formula	space group	case	functional	formation energy [eV per atom]
Mg3ZnS4	P-43m	-	PBEsol+D3	-1.32
Hf4GaSn	P4/mcc	1:1 superlattice	r2SCAN	-0.40